DFT results

Within DFT-r2SCAN, La3Ir2Cu2Ge4 in Immm is found to have a Drude plasma energy ħΩ_p of 3.21 eV, a root-mean-square Fermi velocity of 3.82 ×10⁵ m/s, a bulk resistivity × electron mean free path of 19.5 ×10⁻¹⁶ Ω m², a lowest plasma frequency ωp of 2.99 eV, a maximum plasma frequency of 3.54 eV and a ρ × λ (best axis) of 18.8 ×10⁻¹⁶ Ω m².

NbMn2Pt9 in #123 was studied in DFT-r2SCAN, where its Drude plasma energy ħΩ_p equals 3.98 eV, its root-mean-square Fermi velocity equals 3.61 ×10⁵ m/s, its bulk resistivity × electron mean free path equals 12.8 ×10⁻¹⁶ Ω m², its lowest plasma frequency ωp equals 3.36 eV, its maximum plasma frequency equals 4.26 eV and its ρ × λ (best axis) equals 11.4 ×10⁻¹⁶ Ω m².

MgPd8Te2 in #2 was studied in DFT-r2SCAN, where its Drude plasma energy ħΩ_p equals 3.41 eV, its root-mean-square Fermi velocity equals 4.38 ×10⁵ m/s, its bulk resistivity × electron mean free path equals 20.3 ×10⁻¹⁶ Ω m², its lowest plasma frequency ωp equals 2.85 eV, its maximum plasma frequency equals 4.06 eV and its ρ × λ (best axis) equals 15.2 ×10⁻¹⁶ Ω m².

Pt2SbS6 in #12 was studied in r²SCAN+rVV10, where its Drude plasma energy ħΩ_p equals 1.26 eV, its root-mean-square Fermi velocity equals 2.10 ×10⁵ m/s, its bulk resistivity × electron mean free path equals 67.5 ×10⁻¹⁶ Ω m², its lowest plasma frequency ωp equals 0.67 eV, its maximum plasma frequency equals 1.83 eV and its ρ × λ (best axis) equals 33.0 ×10⁻¹⁶ Ω m².